| compound | method | remark | result |
|---|---|---|---|
| Cu2CdSnTe4(001) (I-42m) covered by V2B3(010) (Cmcm) | r²SCAN+rVV10 | this method failed a lab check: work of separation | ideal work of separation (W_sep) 2.39 J/m^2 |
| Ag3PS4(100) (Pmn21) covered by In2Se3(10-10) (P61), fit 2 | r²SCAN+rVV10 | - | ideal work of separation (W_sep) 0.609 J/m^2; minimum distance across the interface d_min 2.51 Å; interfacial dipole 0.0948 eV |